Within MS2, elpasolite Rb₂KFeF₆ is found to have a total magnetic moment per atom of 0.50 Bohr magnetons per atom.
PbHg₂ZnTe₄ (space group Pmm2) was studied in GGA-PBEsol, where its cell parameter a equals 4.531 Å, its b-axis length equals 9.727 Å, its c lattice constant equals 6.400 Å, its ρ_calc equals 6.971 g cm⁻³ and its mean NN distance equals 2.760 Å.